## cubic La2O3, Si_{O} center
DD-RSH-CAM results
remark: this charge state isn't settled
nearest-neighbor Si-O distance (charge state +6): 1.61 angstrom
off-centre displacement of the Si atom at charge +6: 2.55 angstrom
nearest-neighbor Si-O distance (charge state +5): 1.62 angstrom
off-centre displacement of the Si atom at charge +5: 2.60 angstrom
nearest-neighbor Si-O distance (charge state +3): 1.66 angstrom
off-centre displacement of the Si atom at charge +3: 2.63 angstrom